Calculated properties

r2SCAN+rVV10 predicts that the reaction GaCH3(g) + H* → GaH(CH3)* (insertion in a surface bond) at a surface Si atom on H-terminated Si(111) (1.15 nm² cell) has a d(Ga–Si) at the TS (bond formed) of 2.34 Å, a d(Ga–H) at the TS (bond formed) of 1.83 Å, a TS bond length of the Si–H bond that is cleaved of 1.81 Å and a lower bound on the TS imaginary frequency of 142 cm^-1.